When a pair made of substitutional fluorine on the oxygen site and substitutional strontium on the hafnium site in hafnium dioxide (#29) (charge 0, spin 1/2, on the O site with 3 Hf at a mean 2.10 Å, about C1 symmetry, nucleus: O with 1 O at 2.07 Å, 2 Hf at 2.08 Å and 1 Sr at 2.33 Å, with the most spin) is calculated with PBEsol on HSE06 geometries (remark: this charge is never the stable one; the electron may be partly the host's own), the isotropic ¹⁷O hyperfine coupling a is -36.2 MHz, the axial ¹⁷O hyperfine coupling b (A∥ = a + 2b) is -78.5 MHz, the quadrupole coupling eQVzz/h of ¹⁷O is -7.51 MHz and the net spin on the atom (in its Voronoi cell) is 0.496 electrons.